Ti2NbWCu2 in #99 | DFT (PBEsol) | volume 14.7 Å³ per atom